Calculated properties

1. Ba₃Ca₃GaBi₂ (P-62m): r2SCAN+rVV10 E_form -0.82 eV per atom
2. BaMn2Ni2As3 (Cmc21): DFT (r2SCAN) E_form -0.59 eV per atom